PBEsol gives the Ag solute atom at the (111) surface of platinum [Fm$\bar{3}$m] (unreconstructed (332) vicinal face, close-packed B ledges with triangular microfacets, 12.8 Å terraces, Ag(ad) in an hcp hollow on the terrace, one per 8.3 Å of ledge) (remark: not checked against measurements; on a coarse k-mesh) an energy above the most favorable adatom position on the terrace of 0.03 eV.

optB88-vdW//rev-vdW-DF2 predicts that Ru(0001): cyclo[C(C)CHCHC(CC)CHCH]* → cyclo[C(C)CCHC(CC)CHCH]* + H* (remark: not checked against measurements) has a reaction energy relative to isolated adsorbed species, without coadsorbate interactions of 0.49 eV.

DD-r2SCAN predicts that a V$_{\mathrm{Si}}$ center in 3C-carborundum (net spin moment: 1 μB for charge +1, 0 μB for charge 0) (remark: the same atoms are lower as another defect; may be a broken-symmetry spin state; the spin is unsure; from an extrapolated curve; such barriers missed their lab check, and real ones can be far lower) has an E$_b$,p (classical, CC diagram, q = 0 before capture) of 0.01 eV and a Marcus barrier height for hole trapping at the defect with charge 0 of 0.02 eV.

PBEsol gives randomly distributed substitutional Cl on N sites in hafnium(III) nitride [Fm$\bar{3}$m] (c = 2.9/100 per lattice site, or 6% relative to N sites only) a closest Cl···Cl contact of 2.88 Å, a closest Cl···N contact of 3.03 Å, a closest Cl···Hf contact of 2.38 Å, a closest N···N contact of 3.02 Å, a closest N···Hf contact of 2.06 Å and a closest Hf···Hf contact of 2.85 Å.